Calculated properties

Calculations on lutetium on the iridium site (Lu$_{Ir}$) in rutile iridium dioxide (1 in every 8 substituted) with DFT-PBEsol yield a lattice constant a of 4.536 Å, a lattice constant c of 3.177 Å, a mean distance from the doped site to its 6 nearest neighbours of 2.111 Å and a change in volume per atom of 3.638 %.